Simulation summary

Compound	Symmetry	Theory	Result
FrRb2PdF5	#127	r2SCAN shifted to the HSE06 gap	long-wavelength index of refraction 1.56; ε∞ 2.44; refractive index at 589 nm 1.57; long-wavelength refractive-index anisotropy 0.018; birefringence (λ = 589 nm) 0.019; constringence 62
Sr6ZnRu2O12	#12	r2SCAN shifted to the HSE06 gap	long-wavelength index of refraction 2.28; ε∞ 5.19; refractive index at 589 nm 2.51; long-wavelength refractive-index anisotropy 0.138; birefringence (λ = 589 nm) 0.263; E_onset (direct absorption, α = 1/μm) 2.62 eV
HfTiSi2O8	#119	r2SCAN shifted to the HSE06 gap	long-wavelength index of refraction 2.01; ε∞ 4.05; refractive index at 589 nm 2.06; long-wavelength refractive-index anisotropy 0.064; birefringence (λ = 589 nm) 0.067; constringence 29
C16H10N4O5	#15	r2SCAN+rVV10 shifted to the HSE06 gap	long-wavelength index of refraction 1.92; ε∞ 3.69; refractive index at 589 nm 2.01; long-wavelength refractive-index anisotropy 0.486; birefringence (λ = 589 nm) 0.570; constringence 13
LiSc(BH4)4	#37	r2SCAN shifted to the HSE06 gap	long-wavelength index of refraction 1.60; ε∞ 2.56; refractive index at 589 nm 1.62; long-wavelength refractive-index anisotropy 0.024; birefringence (λ = 589 nm) 0.025; constringence 37
Ac2SiBr2	#164	r2SCAN+rVV10 shifted to the HSE06 gap	long-wavelength index of refraction 3.08; ε∞ 9.52; refractive index at 589 nm 2.52; long-wavelength refractive-index anisotropy 0.642; birefringence (λ = 589 nm) 0.851; E_onset (direct absorption, α = 1/μm) 0.88 eV
SrEuF4	#123	r2SCAN shifted to the HSE06 gap	long-wavelength index of refraction 1.54; ε∞ 2.36; refractive index at 589 nm 1.56; long-wavelength refractive-index anisotropy 0.008; birefringence (λ = 589 nm) 0.012; E_onset (direct absorption, α = 1/μm) 3.60 eV
KMn2O(HPO4)(PO4)	#11	r2SCAN+U shifted to the HSE06 gap	long-wavelength index of refraction 1.77; ε∞ 3.14; refractive index at 589 nm 1.83; long-wavelength refractive-index anisotropy 0.066; birefringence (λ = 589 nm) 0.093; E_onset (direct absorption, α = 1/μm) 2.82 eV